Task: estimate the PBEsol ΔSCF on r2SCAN+rVV10 geometries result for a surface Al atom (bonded to 9 Al, and to Al of the adsorbate; level with the adsorbate-free surface's top heavy atom; one of 2 alike) beside the adsorbed product of the step AlMe2(OiPr) → AlMe(OiPr)* + Me* on bare Al(111) (coverage 0.91 per nm²) (remark: its lab check passed, but had no case like this; the product may have lower forms).
Answer: EB(Al 2p3/2) (EF = 0, calibrated to one experimental line) 72.47 eV and Al 2p3/2 binding energy shift relative to the substrate peak -0.17 eV

Task: estimate the r2SCAN ΔSCF on r2SCAN+rVV10 geometries result for an Al atom (in CH4Al; bonded to H and C, and to 2 O of the surface) of the adsorbed product of the step O-AlMe(OiPr)* → O-AlHMe* + Me2C=O (earlier: AlMe2(OiPr) monomer binds at O-H and loses Me as CH4) on hydroxylated α-cristobalite SiO₂(101) (single silanols, 4.9 OH/nm²) (coverage 0.61 × 10¹⁴ cm⁻²) (remark: its lab check passed, but had no case like this; its calibration, in a metal, may not carry over; the product may have lower forms).
Answer: binding energy Eb of the aluminum 2p3/2 level with respect to the vacuum level of the surface without adsorbates (calibrated to one measured line) 79.33 eV